At the PBE level, lanthanum scandium oxide [#11] shows a formation energy of -3.5 eV/atom.